First-principles data

Calculations on (OH)_Te in free-standing monolayer GaTe with r2SCAN+rVV10 yield a stable charge state at midgap Fermi level of 0.00 e.
With rev-vdW-DF2, we obtain for gaseous PbC9H25NOSi2, the monomer of Pb2(hmds)2(OiPr)2 (of the crystal in space group P-1, Z = 1 (primitive cell)) a dipole moment of 2.70 D and a lowest harmonic frequency of 12 cm-1.
Calculations on Au transport along the Σ11 (113)/[1-10] symmetric tilt grain boundary in face-centred cubic Rh with RPBE (remark: the same calculation in r2SCAN missed its lab check) yield an Em of the substitutional Au–Rh vacancy pair along [1-10] of 1.11 eV and an Em of the substitutional Au–Rh vacancy pair along [33-2] of 1.85 eV.
Calculations on an O atom (bonded to 1 Ga and 2 Zn; 1.57 Å from the defect) at interstitial H (charge +1; as a hydroxyl; nearest metals Zn at 2.5 Å, Ga at 2.5 Å, Ga at 2.5 Å, Ga at 2.6 Å and Zn at 2.8 Å) in amorphous gallium zinc oxide with an atomic Ga:Zn ratio of 1:1 with LAK on r2SCAN geometries (remark: such values missed their lab check; a learned potential made the glass; includes a lasting rearrangement of the glass) yield an oxygen-17 quadrupolar coupling C_Q of -3.79 MHz.